First-principles data

Within WC, a two-dimensional crystal of Al6TeSe5 (remark: doubtful: it includes the strain energy of another functional's geometry) is found to have a mixing energy relative to isostructural AlTe and AlSe sheets of 5.429 meV atom⁻¹.

Within revTPSS, a two-dimensional crystal of ordered AlTe0.5Se0.5 (remark: doubtful: it includes the strain energy of another functional's geometry) is found to have a mixing energy relative to isostructural AlTe and AlSe sheets of 12.49 meV atom⁻¹.